Simulation summary

LaY$_{4}$Al$_{5}$ [P4/mmm, #123] by PET-OMat-S (machine-learned potential) → shear modulus (Hill average) 31.93 GPa, Young's modulus (Hill average) 81.55 GPa, elastic constant C11 74.21 GPa, elastic constant C12 53.73 GPa, elastic constant C13 53.56 GPa, elastic constant C33 79.04 GPa